First-principles data

Calculations on IrPdHf2 (Fm-3m) with vdW-DF2 yield a ΔEf of -0.8 eV/atom. Calculations on In4GaAl3P8 (I-4m2) with PET-MAD-S 1.6+D3(BJ) (machine-learned potential) yield a ΔEf of -0.5 eV/atom. With rSCAN, we obtain for ordered Sn2.5Si0.5Pb2 (R3m) a ΔEf of 0.2 eV/atom. With r2SCAN+D3(BJ)-ATM, we obtain for ZnCdBr4 (P2221) (remark: doubtful: it includes the strain energy of another functional's geometry) a ΔEf of -1.2 eV/atom. Calculations on CsKIn2Pb2 (P4mm) with LDA (remark: doubtful: it includes the strain energy of another functional's geometry) yield a ΔEf of -0.2 eV/atom. Calculations on SrO3 (Aea2) with LDA (remark: doubtful: it relaxed to a cell whose proportions differ from the given one's by over 8%) yield a ΔEf of -1.7 eV/atom. With SevenNet-l3i5 (machine-learned potential), we obtain for La2NiSi3 (Pmm2) a ΔEf of -0.8 eV/atom. With AM05, we obtain for Sn3TeSeI2 (Cm) (remark: doubtful: it includes the strain energy of another functional's geometry) a ΔEf of -0.4 eV/atom. Calculations on LaHf2NbO8 (I-4) with HSE06 yield a ΔEf of -3.3 eV/atom. Calculations on ordered Sn0.5Ge0.125Si0.375 (Pmm2) with PET-OMat-S (machine-learned potential) yield a ΔEf of 0.1 eV/atom. Calculations on Mg3Ru (P6_3/mmc) with MACE-MPA-0 (machine-learned potential) yield a ΔEf of 0.0 eV/atom. With r²SCAN, we obtain for BaCuAl2 (R-3m) a ΔEf of -0.2 eV/atom. Calculations on Cu2MgSiO4 (C2/m) with RPA@r2SCAN yield a ΔEf of -2.1 eV/atom. Calculations on CTiV (P-3m1) (2 + 2 superlattice) with r²SCAN yield a ΔEf of -0.6 eV/atom. Calculations on TaWV2S8 (P3m1) with vdW-DF-cx (remark: doubtful: it includes the strain energy of another functional's geometry) yield a ΔEf of -1.2 eV/atom. With RPA@r2SCAN, we obtain for RbLiO (P4/nmm) (remark: doubtful: it includes the strain energy of another functional's geometry) a ΔEf of -1.5 eV/atom. With MACE-MPA-0 (machine-learned potential), we obtain for TaW2Cr (Imm2) a ΔEf of 0.0 eV/atom. Calculations on Y3Au2Zn (P4/mmm) with r²SCAN yield a ΔEf of -0.8 eV/atom. Calculations on ordered Sr0.75Ca0.25S (Cmmm) with vdW-DF-C09 yield a ΔEf of -2.5 eV/atom. Calculations on WPtAl (P4/nmm) with HSE06 (remark: doubtful: it includes the strain energy of another functional's geometry) yield a ΔEf of -0.4 eV/atom. Calculations on Fe6CoNi2Si3 (Imm2) with r²SCAN yield a ΔEf of -0.3 eV/atom. Calculations on SrHfIrAl (F-43m) with PBEsol yield a ΔEf of -0.2 eV/atom. Calculations on Zn2Sb2O7 (C2/m) with HSE06 yield a ΔEf of -1.3 eV/atom. Experimentally, NiSi2 (Fm-3m) has a formation enthalpy of -20.7 kcal/mol (CaF2 type). With LDA, we obtain for fluorite-type nickel disilicide a ΔEf of -0.5 eV/atom.